First-principles data

When the band of the N-C stretch of CH3 bonded to N (mixed with the N-C stretch of CH2 bonded to C and N; C-C stretch of CH3 bonded to C; the higher in wavenumber of 2 such; one mode per cell) at the reacting site before the step N-Hf(NH2)(NEtMe)2* + NH3 → N-Hf(NH2)2(NEtMe)* + HNEtMe (earlier: Hf(NEtMe)4 binds at N-H and loses NEtMe as HNEtMe, then NH3 replaces the grafted group's NEtMe with NH2, releasing HNEtMe) on (0001)-oriented β-Si3N4 with 6.0 NH2 and 6.0 NH surface species per nm² (1.5 nm² surface cell) is calculated with DFT (PBEsol), the mean length of the stretching bonds is 1.447 Å. When a neutral Sn atom on Si's site in clean Si(001)-2×1, strained by +3.0% in its plane (2.51 nm² cell) is calculated with r2SCAN+rVV10 (remark: this method missed its lab check), the segregation energy from the ninth atomic layer to the top atomic layer (negative if favourable) is -0.80 eV, the segregation energy from the ninth atomic layer to the second atomic layer (negative if favourable) is -0.26 eV, the segregation energy from the ninth atomic layer to the third atomic layer (between the dimer rows) (negative if favourable) is -0.38 eV, the segregation energy from the ninth atomic layer to the third atomic layer (under a dimer row) (negative if favourable) is -0.04 eV, the segregation energy from the ninth atomic layer to the fourth atomic layer (between the dimer rows) (negative if favourable) is -0.26 eV and the segregation energy from the ninth atomic layer to the fourth atomic layer (under a dimer row) (negative if favourable) is 0.17 eV. We ran detailed balance with unit sticking on r2SCAN+rVV10//rev-vdW-DF2 on HiPr-amd adsorbed on Al/Cu-terminated η2-CuAl(001) (axes b < c < a) (HiPr-amd: N,N'-diisopropylacetamidine) (remark: the same calculation in rev-vdW-DF2 missed its lab check on binding energies) and found that its log10 of the desorption rate constant in s⁻¹ (200 °C) is -0.9, its log10 of the desorption rate constant in s⁻¹ (300 °C) is 2.8 and its log10 of the desorption rate constant in s⁻¹ (400 °C) is 5.4. When a gain peak (mostly the antisymmetric deformation of CH3 bonded to In) in the infrared difference spectrum (after less before, reacting groups only, field normal to the surface, 20 cm-1 line width) of the step InMe3 → InMe2* + Me* on ruthenium(0001) carrying a quarter monolayer of oxygen in hcp hollows, (2×2) (1.0 nm² surface cell) is calculated with r2SCAN+rVV10 (remark: such values missed their lab check in r2SCAN+rVV10; the product may have lower forms), the harmonic wavenumber is 1431 cm-1. We ran r2SCAN+rVV10 on In_1 on Ni(100) (remark: this method missed its lab check on barriers) and found that its hopping diffusion barrier in the easiest direction is 0.322 eV. We ran r2SCAN on HSE06 geometries on the Al_Si-Na_i associate in alpha-quartz SiO2 in P3_221 (charge -1, spin 1/2, about C1 symmetry, nucleus: O with 2 Si at 1.60 to 1.61 Å, 3.83 Å from the atom with the most spin) (remark: this charge is never the stable one; in a test radical the isotropic part was over 25% off the all-electron value) and found that its isotropic ¹⁷O hyperfine coupling a is -15.0 MHz and its axial ¹⁷O hyperfine coupling b (A∥ = a + 2b) is -1.02 MHz. When inward diffusion of Cl at the Ti(0001) surface (1.9 Cl atoms/nm², from its most stable site on the surface to that up to 2.15 Å deep) is calculated with rev-vdW-DF2 (remark: not checked against measurements; magnetic, but relaxed without spin), the overall barrier (without zero-point energy) is 3.21 eV, the zero-point correction to the barrier is 0 eV and the rate prefactor (300 °C) is 1.7e+12 s⁻¹. When a surface Zr atom (bonded to 6 O, and to N of the adsorbate; 1.0 Å below the adsorbate-free surface's top heavy atom) beside the adsorbed product of the step O-H* + Ta(NtBu)(NEt2)3 → O-Ta(NtBu)(NEt2)2* + HNEt2 on (001)-oriented monoclinic ZrO2 after surface hydroxylation (7.5 × 10¹⁴ OH/cm² in bridging sites) (adsorbate coverage of 0.93 per nm²) is calculated with PBEsol ΔSCF on r2SCAN+rVV10 geometries (remark: its lab check passed, but had no case like this; its calibration, in a metal, may not carry over; the product may have lower forms; less sure for a transition metal in a compound), the core-level Zr 3d5/2 binding energy (from the vacuum level of the adsorbate-free surface, calibrated to one measured line) is 186.10 eV. When MoS2, 6 layers, stacked AbA BcB CaC BcB AbA BcB (stacking written from the bottom layer up, anion sites capitalized) is calculated with r2SCAN+rVV10 (remark: not checked against measurements), the mean electrostatic potential at layer 2's atoms minus layer 1's (from the bottom) is -46.8 mV, the electron transfer upward from layer 1 to layer 2 is 1.67 ×10¹² cm⁻², the mean electrostatic potential at layer 3's atoms minus layer 2's (from the bottom) is -54.5 mV, the electron transfer upward from layer 2 to layer 3 is 1.77 ×10¹² cm⁻², the mean electrostatic potential at layer 4's atoms minus layer 3's (from the bottom) is 55.0 mV and the electron transfer upward from layer 3 to layer 4 is -1.78 ×10¹² cm⁻². We ran r2SCAN meta-GGA on diffusion of the B interstitial or interstitialcy along the Σ3 (112)[1-10] symmetric tilt grain boundary in diamond-cubic Si (charge state q = 0) (remark: not checked against measurements) and found that its migration barrier (along [1-10]) is 1.09 eV and its migration barrier (along [11-1]) is 1.34 eV. We ran ωB97M-V//ωB97X-D3(BJ) on the product complex of the gas-phase protolysis Ru(CH2CHCH2)2(cod) + HCl → Ru(CH2CHCH2)(cod)Cl + CH3CHCH2 (singlet; cod: 1,5-cyclooctadiene) (remark: not checked against measurements) and found that its enthalpy at 298 K relative to the separated reactants is -74.3 kJ/mol. When hydrogen interstitial defect in amorphous In-Si-Zn oxide of metal composition In:Si:Zn = 3:1:2 is calculated with DD-PBE0 (remark: a learned potential made the glass; not checked against measurements), the standard deviation over sites of the transition level (+1/-1, counting only the hydride at -1) is 0.29 eV. When the Nb_Hf-Sc_Hf associate in m-HfO2 (charge +1, spin 1/2, about C1 symmetry, nucleus: O with 2 Hf at 2.15 to 2.23 Å and 1 Sc at 2.19 Å, with the most spin) is calculated with HSE06 hybrid DFT, the isotropic ¹⁷O hyperfine coupling a is -44.7 MHz, the axial ¹⁷O hyperfine coupling b (A∥ = a + 2b) is -121 MHz, the quadrupole coupling eQVzz/h of ¹⁷O is -14.3 MHz, the field-gradient asymmetry η is 0.10, the net spin on the atom (in its Voronoi cell) is 0.817 electrons and the net s spin on the atom (in its PAW sphere) is 0.012 electrons. When the protolytic ligand exchange Nb(N(CH3)2)5 + CH3OH → Nb(N(CH3)2)4(CH3O) + HN(CH3)2 in the gas phase is calculated with r2SCAN-D4//ωB97X-D3(BJ) (remark: the same calculation in ωB97M-V missed its lab check on activation energies), the activation enthalpy at 298 K (from separated reactants, singlet path) is -18.9 kJ/mol. We ran r2SCAN-D4//ωB97X-D3(BJ) on gaseous SbMe2Ph (name: dimethyl(phenyl)antimony) (remark: not checked against measurements) and found that its vertical ionization energy is 8.19 eV and its adiabatic ionization energy is 7.52 eV. We ran HSE06 on r2SCAN geometries on an O atom (neighbours Ga at 1.85 Å (which has 4 O), Ga at 1.88 Å (4 O), Zn at 1.97 Å (4 O); 2.4 Å from the defect) at interstitial H (charge -1; as H on metal; nearest metals Zn at 1.6 Å, Zn at 2.0 Å, Zn at 2.4 Å, Ga at 2.5 Å and Ga at 2.9 Å) in amorphous Ga-Zn oxide (Ga:Zn = 1:2) (remark: such values missed their lab check; a learned potential made the glass; usually not the lowest form at this charge; includes a lasting rearrangement of the glass) and found that its quadrupole coupling C_Q of ¹⁷O is 4.48 MHz and its field-gradient asymmetry η is 0.49. When the abstraction MoO2F2(g) + SiCl3(g) → MoO2F(g) + SiCl3F(g) is calculated with transition-state theory with Eckart tunneling on r2SCAN-D4//ωB97X-D3(BJ) (remark: not checked against measurements; overstated, as the saddle lies below the reactants), the log10 of the rate constant in cm³ molecule⁻¹ s⁻¹ (100 °C, high-pressure limit) is -16.0, the log10 of the rate constant in cm³ molecule⁻¹ s⁻¹ (200 °C, high-pressure limit) is -15.8, the log10 of the rate constant in cm³ molecule⁻¹ s⁻¹ (300 °C, high-pressure limit) is -15.7 and the log10 of the rate constant in cm³ molecule⁻¹ s⁻¹ (400 °C, high-pressure limit) is -15.6. We ran HSE06 hybrid DFT on a regular O atom near the interface of SiO2 on 4H-SiC(1-100) (1.3 Å into the amorphous SiO2 from interface 2, total charge +1, reaction: H in a bond of the channel → H on the interface's O) (remark: one path at one site in one model; the bonds that change differ from those named; not checked against measurements) and found that its forward barrier is 0.93 eV, its reverse barrier is 1.74 eV and its reaction energy (final less initial state) is -0.80 eV. When a Ga atom (bonded to 5 O; to 4 O without the defect; 2.42 Å from the defect) at interstitial H (charge -1; as a hydroxyl; nearest metals Ga at 2.4 Å, Ga at 2.5 Å, Ga at 2.6 Å, Ga at 2.8 Å and Zn at 3.0 Å) in amorphous ternary oxide containing gallium and zinc in a mole ratio of 2 to 1 is calculated with r2SCAN meta-GGA (remark: not checked against measurements; a learned potential made the glass; metals trap two of the electrons; includes a lasting rearrangement of the glass; without the cell's charged background, about 0.2 eV higher per unit of positive charge; with the core hole its sign may differ), the initial-state Ga 1s binding-energy shift (relative to its element's mean in the defect-free film) is 0.10 eV and the initial-state Ga 1s binding-energy shift (relative to the same atom without the defect) is -0.59 eV. When an interstitial O2 molecule in amorphous In-Ga oxide (In:Ga = 1:5) (Fermi level at the conduction band minimum, against O2 gas) is calculated with DD-PBE0 (remark: a learned potential made the glass; not checked against measurements, and a related check on crystals missed; without dispersion), the standard deviation over sites beside voids of the formation energy (charge 0) is 0.29 eV, the standard deviation over sites beside voids of the formation energy (charge -1) is 0.32 eV and the standard deviation over sites beside voids of the formation energy (charge -2) is 0.33 eV. We ran LAK on r2SCAN geometries on a Ga atom (neighbours O at 1.83, 1.85 and 1.87 Å; H at 1.61 Å; nearest metal Ga at 3.09 Å; 1.61 Å from the defect) at an O vacancy holding one H (charge 0; as H on metal; the missing O was bonded to 3 Ga; nearest metals Ga at 2.0 Å, Ga at 2.0 Å, Ga at 2.1 Å, Ga at 3.2 Å and Ga at 3.4 Å) in amorphous ternary oxide containing gallium and zinc in a mole ratio of 5 to 1 (remark: a learned potential made the glass; it may ionize in a larger cell; this form is never the stable one in HSE06) and found that its net s spin on the atom (in its PAW sphere) is 0.013 electrons, its net p spin on the atom (in its PAW sphere) is 0.013 electrons and its net d spin on the atom (in its PAW sphere) is 0.002 electrons. We ran r2SCAN meta-GGA on an O atom (bonded to 3 Ga; 3.23 Å from the defect) at interstitial H (charge +1; as a hydroxyl; nearest metals Ga at 2.4 Å, Ga at 2.5 Å, In at 2.7 Å, Ga at 2.9 Å and Ga at 3.0 Å) in amorphous In-Ga-Zn oxide (In:Ga:Zn = 2:3:1) (remark: not checked against measurements; a learned potential made the glass; without the cell's charged background, about 0.2 eV higher per unit of positive charge; with the core hole its sign may differ) and found that its initial-state O 1s binding-energy shift (relative to its element's mean in the defect-free film) is 0.74 eV and its initial-state O 1s binding-energy shift (relative to the same atom without the defect) is -0.01 eV. We ran rev-vdW-DF2 on an ordered monolayer of the thiol C10H5F17S (R-SH → RS* + ½ H2, R = 1H,1H,2H,2H-perfluorodecyl) on bare Ir(111) substrate (molecular coverage 3.14 nm⁻², 2 per periodic cell) (remark: not checked against measurements) and found that its work function of the uncoated surface is 5.79 eV. When the aqueous oxidation of the Si-Si bond of Si(OSiH3)(SiH3)(OH)-SiH3 (a cluster model of silicon with oxygen) by peracetic acid (3 further explicit waters, etchant at 1 mol/L, a second alternative to the lowest path found, one-step oxidation) is calculated with r2SCAN-D4/SMD//B3LYP-D4 (remark: this method missed its lab check), the Gibbs energy barrier at 25 °C (largest rise from the reactants or any minimum reached first) is 45.0 kJ/mol. We ran ωB97M-V//r2SCAN+rVV10 on a neutral P atom on As's site in GaAs (110) (clean surface, in-plane strain −3.0%) (1.27 nm² supercell) (remark: r2SCAN+rVV10 missed its lab check) and found that its segregation energy from the sixth atomic layer to the top atomic layer (negative if favourable) is 0.23 eV, its segregation energy from the sixth atomic layer to the second atomic layer (negative if favourable) is 0.01 eV, its segregation energy from the sixth atomic layer to the third atomic layer (negative if favourable) is 0.04 eV and its segregation energy from the sixth atomic layer to the fourth atomic layer (negative if favourable) is 0.00 eV. We ran HSE06 on r2SCAN geometries on a Ga atom (bonded to 4 O at 1.84 to 1.88 Å) in non-crystalline In–Ga–Zn oxide with [In]:[Ga]:[Zn] = 2:1:3 (sample 6, generated by quenching, no defect introduced) (remark: such values missed their lab check; a learned potential made the glass) and found that its quadrupole coupling C_Q of ⁷¹Ga is 9.0 MHz. We ran r2SCAN with a full core hole on an O atom (neighbours In at 2.01 Å (which has 6 O), Ga at 2.02 Å (5 O), In at 2.26 Å (7 O), In at 2.29 Å (6 O)) in amorphous ternary oxide containing indium and gallium in a mole ratio of 1 to 1 (pristine, quenched model 8, 1 eV broadening, energies calibrated against the measured ZnO peak) (remark: not checked against measurements; a learned potential made the glass) and found that its peak cross-section of the O K-edge absorption (1st of 4 peaks) is 0.96 Mb, its peak cross-section of the O K-edge absorption (2nd of 4 peaks) is 0.69 Mb, its peak cross-section of the O K-edge absorption (3rd of 4 peaks) is 0.72 Mb and its peak cross-section of the O K-edge absorption (4th of 4 peaks) is 0.72 Mb. When Al–Sb oxidation by H2O2(aq) in AlSb modeled as the Al(OH)2(H2O)-SbH2 cluster (stepwise oxidation mechanism, 3 additional explicit waters, etchant concentration 1 mol/L) is calculated with LC-ωPBE-D3(BJ)/SMD//B3LYP-D4 (remark: this method missed its lab check; the metal has fewer neighbors than in many solids, so may react far more easily than its film; the metal may hold too few waters; ωB97M-V's barriers on metals are below measured ones), the Gibbs energy barrier at 25 °C (largest rise from the reactants or any minimum reached first) is 56.1 kJ/mol and the log10 of the Eyring rate per bond in s⁻¹ (25 °C, 1 mol/L of etchant) is 3.0. When a C atom (bonded to 3 H and C; one of 8 alike) of intact adsorbed Ta(NtBu)(NEt2)3 on bare TiSi2 (001) substrate (C54 phase) (adsorbate coverage of 0.64 per nm²) is calculated with r2SCAN ΔSCF on r2SCAN+rVV10 geometries (remark: not checked against measurements; the thin slab distorts; the surface is metastable, as it has a lower form; partly dissociated, with a bond stretched by over 18%; at best metastable, as a reacted form is lower; a bond of the surface opens), the initial-state part of the C 1s shift (relative to C bonded to 3 H and C in gaseous Ta(NtBu)(NEt2)3, a mean over 8 such atoms, after adding the adsorbate-free surface's work function) is 0.74 eV. When La/Y co-doped o-HfO2 (nonpolar Pbcn, 3.12 cation% La, 3.12 cation% Y, 1.56% of O sites vacant for charge compensation) (fully relaxed Hf30LaYO63 supercell, one special quasi-random structure) is calculated with DFT (PBEsol) (remark: not checked against measurements), the shortest edge of the pseudocubic cell is 4.950 Å, the middle edge of the pseudocubic cell is 5.211 Å and the longest edge of the pseudocubic cell is 5.677 Å. When the aqueous reaction H3PO4 + Al(OH)2(NH2)(H2O) → NH3 + P(O)(OH)2(OAl(OH)2(H2O)) (undissociated molecules at 1 mol/L in pure water, no explicit solvent) is calculated with r2SCAN-D4/SMD//B3LYP-D4 (remark: checked against only a few measurements), the Gibbs energy of reaction at 25 °C is -13.1 kJ/mol. When an N atom (bonded to 3 C and Al) of intact adsorbed AlH3(NMe3) on adsorbate-free Rh(111) (adsorbate coverage of 1.01 per nm²) is calculated with r2SCAN on r2SCAN+rVV10 geometries (remark: partly dissociated, with a bond stretched by over 18%), the Bader charge of N (ground state) is -1.30 e.